We ran r2SCAN meta-GGA on Y2RuNi (space group P4/mmm) and found that its lattice constant a is 3.400 Å and its lattice constant c is 6.696 Å.

When Cs$_2$Ga$_2$AsPO (space group #8) is calculated with r2SCAN meta-GGA, the formation energy is -0.98 eV/atom.

We ran rev-vdW-DF2 on PbSn$_2$HgTe$_4$ (space group #10) (remark: doubtful: it includes the strain energy of another functional's geometry) and found that its formation energy is -0.24 eV/atom.

When the (11-20) surface of ZrNiGe (space group #186) (8.1 Å film) is calculated with MGGAC, the work function is 4.17 eV.